Computed values

1. AlCu4Rh (P4/mmm, tetragonal): BEEF-vdW formation energy -0.1 eV/atom
2. AlCu2Si2 (P-3m1, trigonal): r2SCAN+rVV10 formation energy 0.1 eV/atom
3. RbH2SeI (Pmma): DFT (PBEsol) formation energy -0.7 eV/atom
4. Ba3Au2Cd2As4 (P-3m1): MACE-MPA-0 (machine-learned potential) formation energy -0.8 eV/atom
5. Ni2PdTi6W3 (Immm, orthorhombic): optPBE-vdW (remark: doubtful: it includes the strain energy of another functional's geometry) formation energy -0.2 eV/atom
6. IrNi5 (Cmmm): hybrid DFT (HSE06) (remark: doubtful: the cell isn't fully relaxed) formation energy -0.1 eV/atom
7. Mn4STe3 (R3m, rhombohedral): PET-OMat-S (machine-learned potential) (remark: not the ground state) formation energy -0.1 eV/atom
8. KLi2P (R3m, rhombohedral): DFT (PBEsol) formation energy -0.5 eV/atom
9. Ga3NiSc3Si2 (P-62m, hexagonal): WC formation energy -0.7 eV/atom
10. Al4Mo2Sc (I4/mmm, tetragonal): SevenNet-0 (machine-learned potential) formation energy -0.4 eV/atom
11. AlH5Li2 (P4/mmm, tetragonal): hybrid DFT (HSE06) formation energy -0.1 eV/atom
12. Ba2AuP (R3m): MACE-MPA-0 (machine-learned potential) formation energy -0.9 eV/atom
13. Bi3Nb2Ta (I4_1md, tetragonal): MACE-MPA-0 (machine-learned potential) formation energy 0.4 eV/atom
14. Mo2Ni6Ru3W (C2/m, monoclinic): hybrid DFT (HSE06) formation energy 0.1 eV/atom
15. Pb4ZnS4Se (R3m): DFT (LDA) formation energy -0.5 eV/atom
16. Ir6Zn3ZrAl2 (Immm): BLYP formation energy -0.8 eV/atom